[PET-OMat-S (machine-learned potential)] In2Al3As3Sb2 (R3m): bulk modulus = 48 GPa
[HSE06 hybrid DFT] Mg₄ScAg (No. 123): bulk modulus = 48 GPa